Simulation summary

## rhombohedral GaMoO2 (R-3m)
PET-MAD-S 1.6 (machine-learned potential) results
cell volume per atom: 11.2 A^3/atom